Calculated properties

* bare Ru(0001), reaction Hf(NMe2)4 → C8H23HfN4* + H* (by C-H scission; Hf(NMe2)4 = tetrakis(dimethylamido)hafnium) at a full inhibitor layer of ethanethiol (bound by EtSH → C2H5S* + ½ H2; 6.3 per nm²), less one molecule per cell,, 1.57 nm² cell: r2SCAN+rVV10 (remark: not checked against measurements; a product has no bond to the surface, and might desorb) ΔE_r for forming the adsorbed products from the non-interacting reactants 0.45 eV
* the reaction cyclo[CCHCHCH(O)CHCH]* → cyclo[CCCHCH(O)CHCH]* + H* on Mo(110): RPBE//rev-vdW-DF2 (remark: not checked against measurements) energy change of the surface reaction, each species adsorbed on its own -0.58 eV